Task: estimate the r2SCAN+rVV10 result for tetrakis(dimethylamido)hafnium adsorbed on a full inhibitor layer of butanethiol (bound by BuSH → C4H9S* + ½ H2; 5.0 per nm²) on Mo(110), with half a layer of O in threefold hollows (2×1) (1.82 nm² cell).
Answer: minimum N(molecule)–H(inhibitor) distance 2.53 Å, vertical distance of the precursor's Hf above the undisturbed layer's highest heavy atom 2.5 Å and total Bader charge of the adsorbed molecule 0.02 e